{"formula": "Cl at the (10-11)[1-210] symmetric tilt grain boundary in hcp Ru", "case": "substituting for Ru, 1.52 solute atoms per nm²", "xc": "DFT-r2SCAN", "minimum Cl–Ru separation [Å]": 2.31, "QTAIM (Bader) atomic charge of the Cl solute [e]": -0.53, "GB expansion along the plane normal, referenced to the clean GB [Å]": 0.01}